Calculated properties

DFT-PBEsol gives TiZn [Pm-3m] (at 9 GPa) an average volume per atom of 14.0 A^3/atom.